First-principles data

crystal	symmetry	system	functional	remark	result
Mg3HgO4	C2/m, no. 12	-	DFT (LDA)	-	computed electronic band gap 0.89 eV
Cs2TeF4Cl2	I4/mmm	-	PET-MAD-S 1.6 (machine-learned potential)	-	compression modulus 15 GPa
Y3SeS2	P-3m1, no. 164	-	DFT-r2SCAN	-	phonon-limited in-plane resistivity ρab at 300 K 37.86 μΩ cm; phonon-limited electrical resistivity ρc at 300 K 39.96 μΩ cm; λep 0.784; electronic MFP λe (T = 300 K) 3.544 nm
CdHgZn2Se4	Cm, no. 8	+2% uniaxial strain along [100]	DFT-PBEsol	-	computed electronic band gap 0.25 eV
VNbC2	I41/amd, no. 141	on the lattice of TaNbC2	DFT (LDA)	-	N(E) within ~0.2 eV of EF 0.608 states/eV per atom
InGaPSb	P3m1, no. 156	-2% biaxial strain in the (0001) plane	DFT (LDA)	-	N(E) within ~0.2 eV of EF 0.194 states/eV per atom; average Fermi velocity 3.645 10⁵ m/s
TaRu5Si4	P4/mmm	-1.5% biaxial strain in the (110) plane	r²SCAN+SOC	-	volume per atom 12.8 A^3/atom
Zr2PtS3Se3	P3m1, no. 156	-	r²SCAN+rVV10	-	electron effective mass 0.60 m0
gallium sesquiselenide	Cmc21, no. 36	-	rVV10	-	frequency of the highest optical mode at Γ in the computed cell 260.9 1/cm
Y2RuSi2	P4/mbm	-	r²SCAN-L	-	computed electronic band gap 0.00 eV
Ti2Cu	I4/mmm, no. 139	-	MACE-MPA-0 (machine-learned potential)	without LO-TO splitting	top zone-centre optical mode 284 1/cm
Rb2CaZnF6	Fm-3m, no. 225	-	DFT-PBEsol	-	lowest zone-center optical phonon frequency (negative if imaginary) 54.25 1/cm; relative permittivity εr (electronic contribution, averaged over directions) 2.330; lattice thermal conductivity at 300 K, averaged over x, y and z 1.646 W m⁻¹ K⁻¹; isotropic average of the lattice thermal conductivity tensor at 300 K in the absence of isotopic disorder 1.650 W m⁻¹ K⁻¹; orientationally averaged refractive index in the long-wavelength limit 1.526; optical anisotropy Δn (ne − no) 0.000
Mg2RuSn	P63/mmc, no. 194	-	DFT-PBEsol	-	heat of formation -0.17 eV atom⁻¹
BaSrCl4	P4/nmm, no. 129	2 + 2 superlattice	DFT-PBEsol	-	optical anisotropy Δn (ne − no) 0.004
Cu2Ni2AgAuIn4	Cm, no. 8	-	DFT-r2SCAN	-	N(E) within ~0.4 eV of EF 0.409 states/eV per atom; VRH shear modulus G 38.34 GPa; Hill-averaged Young's modulus 102.7 GPa; frequency of the highest optical mode at Γ in the computed cell 234.7 1/cm; mixing enthalpy with respect to P3m1 CuNiAgIn2 and P3m1 CuNiAuIn2 0.758 meV/atom; Hill-averaged Poisson ratio 0.340
TaMoAs2	Imm2, no. 44	-2% biaxial strain in the (100) plane	DFT (LDA)	-	volume per atom 15.9 A^3/atom